DFT results

When YZrO₂N in P6₃cm, hexagonal is calculated with DFT-r2SCAN, the electronic contribution to the dielectric constant from r2SCAN is 5.06. We ran DFT-r2SCAN on Y₃O₃BrCl₂ in Cmme, orthorhombic and found that its electronic contribution to the dielectric constant from r2SCAN is 3.86. When CaB₂Se₄ in Cccm, orthorhombic is calculated with DFT-r2SCAN, the electronic contribution to the dielectric constant from r2SCAN is 5.93. When NaBi(BO3)2 in R-3 is calculated with DFT-r2SCAN, the electronic contribution to the dielectric constant from r2SCAN is 3.73. We ran DFT-r2SCAN on ordered Ba₀.₅Sr₀.₅Al₄Te₇ in Pm, monoclinic and found that its electronic contribution to the dielectric constant from r2SCAN is 6.72. We ran DFT-r2SCAN on Ba₃SiO₃ in I-42m, tetragonal and found that its electronic contribution to the dielectric constant from r2SCAN is 7.72. We ran DFT-r2SCAN on BaGaSiH in P3m1, trigonal and found that its electronic contribution to the dielectric constant from r2SCAN is 13.62. We ran DFT-r2SCAN on KSiBO₄ in P6₃, hexagonal and found that its electronic contribution to the dielectric constant from r2SCAN is 2.55. When GaTeBr in Pnnm, orthorhombic is calculated with DFT-r2SCAN, the electronic contribution to the dielectric constant from r2SCAN is 5.97. We ran DFT-r2SCAN on HT-Li₃InBr₆ and found that its electronic contribution to the dielectric constant from r2SCAN is 3.61. We ran DFT-r2SCAN on MgF₂·4H₂O in C2/m, monoclinic and found that its electronic contribution to the dielectric constant from r2SCAN is 1.90. When the calcium bismuth iodide Ca₃BiI₃ in Pm-3m, cubic is calculated with DFT-r2SCAN, the electronic contribution to the dielectric constant from r2SCAN is 5.60. When CsSiBS₄ in I-4, tetragonal is calculated with DFT-r2SCAN, the electronic contribution to the dielectric constant from r2SCAN is 3.53. We ran DFT-r2SCAN on the lithium copper sulfide Li₅Cu₃S₄ in P-43m, cubic and found that its electronic contribution to the dielectric constant from r2SCAN is 5.58. We ran DFT-r2SCAN on the magnesium niobium oxide Mg₃Nb₆O₁₁ in P-3m1, trigonal and found that its electronic contribution to the dielectric constant from r2SCAN is 6.81. When cubic Ca₂Si is calculated with DFT-r2SCAN, the electronic contribution to the dielectric constant from r2SCAN is 9.73. We ran DFT-r2SCAN on the radium titanium sulfide RaTiS₃ in Cmc2₁, orthorhombic and found that its electronic contribution to the dielectric constant from r2SCAN is 8.85. When ZnS₂O₇ in P2₁, monoclinic is calculated with DFT-r2SCAN, the electronic contribution to the dielectric constant from r2SCAN is 2.49. When ThOS in P4/nmm is calculated with DFT-r2SCAN, the electronic contribution to the dielectric constant from r2SCAN is 6.71. When rock salt CaO is calculated with DFT-r2SCAN, the electronic contribution to the dielectric constant from r2SCAN is 3.52. When it is measured, the electronic permittivity is 3.4 (rock salt). We ran DFT-r2SCAN on Na₂S₃O₁₀ in C2, monoclinic and found that its electronic contribution to the dielectric constant from r2SCAN is 1.94. When Ba2LaPaO6 in Fm-3m is calculated with DFT-r2SCAN, the electronic contribution to the dielectric constant from r2SCAN is 4.07. When elpasolite Cs₂NaScBr₆ is calculated with DFT-r2SCAN, the electronic contribution to the dielectric constant from r2SCAN is 3.17. We ran DFT-r2SCAN on PbICl in Pnma, orthorhombic and found that its electronic contribution to the dielectric constant from r2SCAN is 6.63. When Sr3Pb2O7 in Cmc21 is calculated with DFT-r2SCAN, the electronic contribution to the dielectric constant from r2SCAN is 4.84. We ran DFT-r2SCAN on the sodium magnesium phosphide NaMgP in P4/nmm, tetragonal and found that its electronic contribution to the dielectric constant from r2SCAN is 5.92. When Ca2BeN2 in Ibam is calculated with DFT-r2SCAN, the electronic contribution to the dielectric constant from r2SCAN is 5.76. When the potassium copper sulfide KCu₃S₂ in C2/m, monoclinic is calculated with DFT-r2SCAN, the electronic contribution to the dielectric constant from r2SCAN is 7.18. When CsHSO₄ in P1, triclinic is calculated with DFT-r2SCAN, the electronic contribution to the dielectric constant from r2SCAN is 2.20. When LiBa₂B₅O₁₀ in P2₁/m, monoclinic is calculated with DFT-r2SCAN, the electronic contribution to the dielectric constant from r2SCAN is 2.81. When the cesium rubidium zirconium fluoride CsRbZrF₆ in F-43m, cubic is calculated with DFT-r2SCAN, the electronic contribution to the dielectric constant from r2SCAN is 1.91. We ran DFT-r2SCAN on the sodium cadmium selenide Na₂CdSe₂ in P2₁/m, monoclinic and found that its electronic contribution to the dielectric constant from r2SCAN is 4.84.